First-principles data

Formula; Case; Theory; Remark; Result
adsorbate-free W2N(001) (tetragonal, β-Mo2N prototype); ordered monolayer of the amine C18H39N (R-NH2 → RNH2*, R = octadecyl); rev-vdW-DF2; "not checked against measurements; the uncoated surface has a lower, rebuilt form; a small difference, which magnifies errors"; incremental reaction energy per added molecule (3.64 → 5.46 nm⁻², negative if exothermic) -2.3 eV
clean rutile TiO2 (110) surface; ordered monolayer of the carboxylic acid C19H38O2 (R-COOH → RCOO* + H*, R = octadecyl, H* on a surface anion); rev-vdW-DF2; "not checked against measurements; sensitive to the slab's thickness; a small difference, which magnifies errors"; incremental reaction energy per added molecule (2.61 → 3.49 nm⁻², negative if exothermic) -2.8 eV